DFT results

Crystal & System & Functional & Remark & Core-level O 1s binding energy (from the vacuum level of the adsorbate-free surface, calibrated to one measured line) [eV] & Core-level O 1s binding-energy shift (relative to the substrate's own line) [eV] \\
\hline
amorphous InGaZnO$_4$ bearing 6.9 OH groups per square nanometer & surface O atom (bonded to H and Ga, and to Ru of the adsorbate; donating an H bond to O; 0.4 Å below the adsorbate-free surface's top heavy atom) beside intact adsorbed RuO4, 0.86 nm⁻² coverage & HSE06 ΔSCF on r2SCAN+rVV10 geometries & its lab check passed, but had no case like this; one small patch, and a learned potential made the glass; the surface is metastable, as it has a lower form; less sure, as electrons probably drifted into a level that the hole pulls down & 536.26 & 1.72 \\